First-principles data

According to DFT-PBEsol, MgZnTe2 (space group P-4m2, no. 115) (superlattice, 3/3 stacking) has a volume per atom of 31 Å3/atom.